Calculated properties

Task: estimate the SCAN+rVV10 result for Ga4AlN2P3 (R3m, rhombohedral).
Answer: density of states within about 0.2 eV of the Fermi level 0.044 states/eV per atom

Task: estimate the r2SCAN+rVV10 result for a Co-for-Ir substitution (next to 2 Fe, 8 Ir and 2 Pt) in FeIr6Pt intermetallic (P4/mmm, tetragonal) (substitution level 1/24).
Answer: density of states within about 0.4 eV of the Fermi level 1.014 states/eV per atom, spin polarisation near the Fermi level 11.44 %, net spin moment of the cell 15.74 μB and largest spin moment on one atom 3.216 μB

Task: estimate the r2SCAN result for the (100) surface plane of RuIr5 intermetallic (Cmmm, orthorhombic) (3.8 Å thin film).
Answer: density of states within about 0.2 eV of the Fermi level 1.859 states/eV per atom

Q: What does mBEEF give for HgZn4S2Te3 (Cm, monoclinic)?
A: The theoretical widest gap near the Fermi level is 0.837 eV and the theoretical gap between filled and empty levels is 0.837 eV.